Computed values

Within r2SCAN+U, monoclinic Li4MnHfO6 in #5 is found to have an other spins edge below the valence band top of 0.08 eV and an other spins edge above the conduction band bottom of 0.85 eV.